NaMgRhH6 (space group F-43m, no. 216)
functional: HSE06 hybrid DFT
theoretical smallest direct gap: 5.039 eV

ordered Sn0.5Si0.5O2 (space group P2/c, no. 13)
functional: HSE06 hybrid DFT
theoretical smallest direct gap: 4.678 eV

ZnSiSb2 (space group I-42d, no. 122), -0.5% biaxial strain parallel to (100)
functional: r2SCAN meta-GGA
mean atomic volume: 27 A^3/atom

ilmenite-type ZnSnO3 (space group R-3, no. 148), under biaxial strain of +3% in the (0001) plane, other dimensions fixed
functional: GGA-PBEsol
strain energy Es: 26.20 meV atom⁻¹
average in-plane stress (tensile positive): 11.41 GPa